Computed values

Task: estimate the harmonic transition-state theory on optB88-vdW//rev-vdW-DF2 result for the reaction Ru(Cp)* + H* → Ru* + CpH* on Ru(10-15) (remark: the same calculation in rev-vdW-DF2 missed its lab check on barriers; the saddle is only one stage's, and another may be higher; the barrier may be far too high, as the path may not begin at the reactant's lowest pose; DFT didn't follow the whole path).
Answer: common logarithm of the rate constant of the forward reaction in s⁻¹ per site, at 200 °C and unit coverages -4.2, common logarithm of the rate constant of the forward reaction in s⁻¹ per site, at 300 °C and unit coverages -1.2, common logarithm of the rate constant of the forward reaction in s⁻¹ per site, at 400 °C and unit coverages 0.9 and log10 of the reverse rate constant in s⁻¹ at 300 °C, per site at unit coverages 6.1

Task: estimate the r²SCAN result for a Zn atom (bonded to 5 O; 2.96 Å from the defect) at interstitial H (charge +1; as a hydroxyl; nearest metals Zn at 2.3 Å, In at 2.5 Å, In at 2.6 Å, Ga at 2.8 Å and Zn at 3.0 Å) in amorphous form of InGaZnO4 (remark: such values missed their lab check; a learned potential made the glass).
Answer: ⁶⁷Zn NMR quadrupolar coupling parameter C_Q -22.9 MHz and asymmetry parameter of the nuclear quadrupole interaction 0.28

Q: What does r²SCAN give for substitutional silver on the copper site in tetragonal CuAl2 (space group I4/mcm, tetragonal) (remark: not checked against measurements)?
A: The formation energy relative to the most stable Ag site in the extreme Cu-rich limit, where a native defect has zero formation energy is 0.85 eV, the formation energy relative to the most stable Ag site in the extreme Al-rich limit, where a native defect has zero formation energy is 0.00 eV and the formation energy above that of the most favorable Ag site, for chemical potentials at the middle of their allowed range is 0.18 eV.

Q: What does HSE06 on r²SCAN geometries give for the antiphase domain boundary on (110) in cubic BeTe (space group F-43m, cubic) (image separation of 30 Å) (remark: not checked against measurements)?
A: The calculated decrease in band gap is 2.191 eV, the VBM shift relative to the perfect crystal is 1.128 eV, the conduction-band-edge shift with respect to the defect-free crystal, ΔE_CBM is -1.064 eV and the calculated E_g without the fault is 2.690 eV.

Task: estimate the ωB97M-V//ωB97X-D3(BJ) result for the gas-phase dissociation FeOCl2⁺ (rearranged) → FeCl2⁺ + O (remark: not checked against measurements; the double hybrid and the other functionals disagree; unsure, as CCSD(T) disagrees).
Answer: 0 K dissociation energy 2.24 eV

Task: estimate the PBEsol on HSE06 geometries result for substitutional tungsten on the silicon site in 4H-SiC (4H polytype, charge +1, spin 1/2, on the quasi-cubic site of Si, about Cs symmetry, nucleus: Si with 4 C at 1.87 to 1.88 Å, 3.14 Å from the atom with the most spin, mean of 2 alike).
Answer: atomic spin population (Voronoi partitioning) 0.024 electrons

Q: What does LAK give for one La atom replacing Zr in the TiN(111)/o-Hf0.5Zr0.5O2/TiN(111) structure with 5.6 added O per nm² (interface 2, 2.9 Å from the electrode's outer plane, site bound to 6 O, 6.3×10¹³ /cm²) (remark: one site in one model; the oxide holds a little charge at the Fermi level; only its sign was checked against measurements)?
A: The ΔΦ_B,n (> 0 when the effective work function increases) is 0.13 eV.

Task: estimate the CCSD(T)//ωB97X-D3(BJ) result for the gas-phase dissociative ionization e⁻ + HfCl2 → HfCl + Cl⁺ + 2 e⁻ (remark: not checked against measurements; spin-contaminated).
Answer: 0 K thermochemical threshold energy 18.06 eV

Task: estimate the HSE06 on r²SCAN geometries result for an O atom (bonded to 2 In and 2 Zn at 1.97 to 2.23 Å) in amorphous In-Zn mixed oxide with a molar In-to-Zn ratio of 1:1 (defect-free quenched configuration #3) (remark: such values missed their lab check; a learned potential made the glass).
Answer: nuclear quadrupole coupling constant C_Q of ¹⁷O -1.92 MHz

Q: What does PBEsol ΔSCF on r²SCAN+rVV10 geometries give for a surface Sn atom (bonded to F and 5 O; 1.9 Å below the surface's top heavy atom; one of 6 alike) of fluorinated rutile SnO2(110) surface (4.7 terminal F/nm², 4.7 bridging F/nm²) (remark: its lab check passed, but had no case like this)?
A: The E_B(Sn 3d5/2) − E_B(substrate Sn 3d5/2) is -0.09 eV.

Q: What does LDA give for vacancy-compensated Gd-doped Pca2₁ Hf0.5Zr0.5O2, Gd on 6.25% of cation sites and vacancies on 1.56% of O sites (biaxially strained (+1%) (111) film, single Hf15Zr15Gd2O63 SQS, coherent polarization reversal by exchange of the polar and nonpolar spacer layers) (remark: not checked against measurements)?
A: The transition-state energy for polarization switching, relative to the initial polar state is 35.5 meV per formula unit, the total energy change on polarization reversal with the dopant configuration frozen is 17.3 meV per formula unit and the spontaneous polarization P_s (half the switched charge along c) is 48.3 μC cm⁻².

Task: estimate the LAK on r²SCAN geometries result for an O atom (bonded to 1 In, 1 Ga and 1 Zn; 3.81 Å from the defect) at interstitial H (charge -1; as H on metal; nearest metals Ga at 1.6 Å, In at 2.4 Å, Zn at 2.9 Å, Ga at 2.9 Å and Ga at 3.0 Å) in amorphous 1:3:6 indium-gallium-zinc oxide (remark: such values missed their lab check; a learned potential made the glass; usually not the lowest form at this charge).
Answer: nuclear quadrupole coupling constant C_Q of ¹⁷O 4.26 MHz

Task: estimate the optB88-vdW//rev-vdW-DF2 result for BH3 on Ir(111) with 13.6 preadsorbed F atoms per nm² (simulation cell of 1.03 nm² in the surface plane) (remark: the same calculation in rev-vdW-DF2 missed its lab check on clean surfaces).
Answer: binding energy to the surface (negative if bound) -0.24 eV

Q: What does rev-vdW-DF2 give for the reaction AlClI2* → AlClI* + I* on Al-terminated Al3Ta(110) (remark: this method missed its lab check)?
A: The E_TS − E_IS, with the adsorbed reactant as initial state is 0.39 eV and the E_TS − E(gas-phase reactant) is -2.18 eV.

Task: estimate the r²SCAN+rVV10//rev-vdW-DF2 result for CHCHCHC adsorbed on Si-terminated C54-TiSi2(111) (remark: the same calculation in rev-vdW-DF2 missed its lab check; the surface itself rearranges).
Answer: formation energy referenced to gas-phase CH4 and H2 5.27 eV

Task: estimate the TASK result for an O vacancy with added NH near the interface of amorphous Al2O3 on amorphous InGaZnO4 (0.2 Å into the amorphous InGaZnO4 from interface 1) (remark: one site in one model; shallow levels aren't counted; the passivant doesn't stay bonded at the defect; includes a wider rearrangement of the stack).
Answer: stable charge state q at E_F = E_V (amorphous InGaZnO4) 4 e and stable charge state with the Fermi level at the conduction band minimum of a-InGaZnO4 0.00 e

Task: estimate the PBEsol + Boltzmann transport with a constant mean free path result for orthorhombic NiP (space group Pbca, orthorhombic) (r2SCAN cell and atomic positions, with b > c > a) (remark: the same calculation in r2SCAN missed its lab check; the mean Hall coefficient's sign depends on the scattering that is assumed).
Answer: ordinary low-field Hall coefficient R_H for B ∥ a at 295 K (negative for electrons) 5.51 ×10⁻¹⁰ m³/C, ordinary low-field Hall coefficient R_H for B ∥ b at 295 K (negative for electrons) -0.509 ×10⁻¹⁰ m³/C, low-field ordinary R_H (295 K, H ∥ c) -4.25 ×10⁻¹⁰ m³/C and ordinary Hall coefficient R_0 in the weak-field limit at 295 K, averaged over directions (negative for electron-like carriers) 0.250 ×10⁻¹⁰ m³/C

Task: estimate the CCSD(T)//PBE0-D3(BJ) result for the gas-phase reaction B(SiH3)Cl2 → BCl2 + SiH3 (remark: not checked against measurements).
Answer: BDE at 298 K 355.9 kJ/mol

Task: estimate the DD-r²SCAN result for Cr on Si's site in diamond cubic Si (space group Fd-3m) (in its lowest form at each charge).
Answer: relaxation volume at charge -1, Fermi level at the top of the valence band 3.9 Å³, trace of the relaxation volume tensor for q = -1, E_F at the CBM 6.6 Å³, biaxial strain coefficient of the defect formation energy ((001) plane, tensile positive), lowest value over all orientations, charge state -1, Fermi energy at the valence-band edge -74 meV/%, maximum dE_f/dε over defect orientations for biaxial tensile strain in the (001) plane, q = -1, E_F at the VBM -9 meV/%, strain derivative of the defect formation energy for uniaxial stress along [110] (tensile strain positive), charge state -1, E_F at the VBM, minimum over defect orientations -84 meV/% and strain coefficient of the formation energy (tension positive) for uniaxial loading along [110] with free lateral relaxation, most positive over orientations, charge -1, Fermi level at E_V 15 meV/%

Task: estimate the TASK on r²SCAN geometries result for ZnO (P63mc) at a doping level of 1.2×10²¹ cm⁻³ (2.78% substitution of Zn by Y) (periodic dopants in charge state q = 0, undoped lattice parameters from r2SCAN, w/o SOC) (remark: not checked against measurements).
Answer: rms electron–defect scattering matrix element of the dopant multiplied by supercell volume Ω, for q = 0.60 Å⁻¹ at 1.05 eV from the conduction band edge 38 eV Å³

Task: estimate the transition-state theory on r²SCAN+rVV10 result for the reaction C=C + H2O → C(OH)-CH of one molecule with one C=C bond in hydrogenated amorphous carbon (a-C:H) with 36% H (modelled as C96H54) (at one 1.33 Å bond picked as typical, with the attacked C bonded to 3 C, and the double bond's other C to 3 C at angles of 108° and 125° to the bond) (remark: not checked against measurements; the glass is a bond-switching model; the highest of 2 saddles; no tunnelling or back reaction).
Answer: decadic logarithm of the kinetic prefactor in s⁻¹ with the zero-point vibrational term at 25 °C 12.6, log10 of the first-order rate constant in s⁻¹ at 400 °C for a molecule adjacent to the bond -8.2, log10 per-bond rate (s⁻¹, equilibrated with 1 bar of gas, 400 °C) -14.5, decadic logarithm of the kinetic prefactor in s⁻¹ with the zero-point vibrational term at 400 °C 12.2, log10 of the first-order rate constant in s⁻¹ at 900 °C for a molecule adjacent to the bond 0.4 and log10 per-bond rate (s⁻¹, equilibrated with 1 bar of gas, 900 °C) -6.0

Q: What does ωB97M-V//ωB97X-D3(BJ) give for the gas-phase DEA reaction e⁻ + BaI → Ba + I⁻ (remark: not checked against measurements; the neutral has a lower form)?
A: The 0 K thermochemical threshold energy is 0.13 eV.

Q: What does r²SCAN give for substitutional silver on the zirconium site in monoclinic ZrO2 (space group P21/c, monoclinic) (most stable configuration of each charge state) (remark: not checked against measurements)?
A: The relaxation volume at charge -2, Fermi level at the top of the valence band is 6.5 Å³ and the trace of the relaxation volume tensor for q = -2, E_F at the CBM is 6.3 Å³.

Task: estimate the HSE06 result for the N_O defect in a-In-Ga-Zn-O with a cation ratio of In:Ga:Zn = 3:2:1 (mean over 3 sites with 2 In + 1 Ga + 1 Zn around the replaced O) (remark: a learned potential made the glass; not checked against measurements, and a related check on crystals missed; a single hole may be bound too weakly).
Answer: (0/-) charge transition level below the CBM 0.97 eV and (0/-) charge transition level above the VBM 1.46 eV